First-principles data

Crystal  System  Method  Average Hf–N bond length [angstrom]  Average Hf–C bond length [angstrom]  Shortest intermolecular d(H···H) [angstrom]  Minimum intermolecular C–H distance [angstrom]  Shortest intermolecular d(C···C) [angstrom]
solid Hf(C15H39N4Si3)(Me) (C15H39N4Si3 has SMILES C[Si](C)(C)[N-]CCN(CC[N-][Si](C)(C)C)CC[N-][Si](C)(C)C)  molecular crystal, space group Pbca, 8 formula units per primitive cell, hypothetical packing copied from the Zr analogue  rev-vdW-DF2  2.184  2.274  2.15  2.77  3.54